formula  symmetry  functional  remark  result
NbMn6Ir6  Cmcm  r²SCAN  -  largest atomic moment 3.76 μB; magnetisation 0.00 T; size of the spin polarisation at Fermi level 14 %; lead of parallel spins over the best other order -416 meV per magnetic atom
As2 Ba2 Mn1 O2 Zn2  I4/mmm, No. 139  r²SCAN  the magnetic order is undecided  largest atomic moment 3.99 μB; magnetisation 0.00 T; size of the spin polarisation at Fermi level 0.0 %; lead of parallel spins over the best other order -3 meV per magnetic atom
B2 Co1 Ni1  Pmc21, No. 26  r²SCAN  -  largest atomic moment 0.72 μB; magnetisation 0.00 T; size of the spin polarisation at Fermi level 0.0 %; lead of parallel spins over the best other order -13 meV per magnetic atom
As2 Cs3 F13 Mn2  C2/m, No. 12  r2SCAN+U  -  largest atomic moment 4.22 μB; magnetisation 0.00 T; lead of parallel spins over the best other order -15 meV per magnetic atom
F3 Mn2  P-3m1, No. 164  r2SCAN+U  -  largest atomic moment 4.28 μB; magnetisation 0.00 T; lead of parallel spins over the best other order -33 meV per magnetic atom
Co1 Cs1 F4  Cmcm, No. 63  r2SCAN+U  -  largest atomic moment 3.06 μB; magnetisation 0.00 T; lead of parallel spins over the best other order -118 meV per magnetic atom
Cd1 F5 Ni1  C2/c, No. 15  r2SCAN+U  -  largest atomic moment 0.93 μB; magnetisation 0.00 T; lead of parallel spins over the best other order -34 meV per magnetic atom
LiVPO3F4  P1  r2SCAN+U  the magnetic order is undecided  largest atomic moment 0.76 μB; magnetisation 0.09 T; lead of parallel spins over the best other order 0.0 meV per magnetic atom
Ag1 F4 Ni1  P-1, No. 2  GGA-PBE  -  largest atomic moment 1.34 μB; magnetisation 0.07 T; size of the spin polarisation at Fermi level 0.0 %; lead of parallel spins over the best other order -42 meV per magnetic atom
Mn2 O7 Sr4  C2/m, No. 12  r2SCAN+U  -  largest atomic moment 3.12 μB; magnetisation 0.00 T; lead of parallel spins over the best other order -135 meV per magnetic atom
H4 Mg1 Ti1  P4/mmm, No. 123  r²SCAN  -  largest atomic moment 0.82 μB; magnetisation 0.00 T; lead of parallel spins over the best other order -111 meV per magnetic atom
YTaCo4Sn2  I41/amd  r²SCAN  -  largest atomic moment 1.22 μB; magnetisation 0.38 T; size of the spin polarisation at Fermi level 100 %; lead of parallel spins over the best other order 106 meV per magnetic atom
UNiSb  F-43m  GGA-PBE  -  largest atomic moment 2.02 μB; magnetisation 0.00 T; size of the spin polarisation at Fermi level 0.0 %; lead of parallel spins over the best other order -59 meV per magnetic atom
Ga2ReO6  P42/mnm  r²SCAN  -  largest atomic moment 0.43 μB; magnetisation 0.00 T; lead of parallel spins over the best other order -40 meV per magnetic atom
chalcopyrite AgFeSe2  I-42d  r²SCAN  -  largest atomic moment 3.45 μB; magnetisation 0.00 T
K2 O9 U3  P4mm, No. 99  r²SCAN  -  largest atomic moment 0.92 μB; magnetisation 0.00 T; lead of parallel spins over the best other order -13 meV per magnetic atom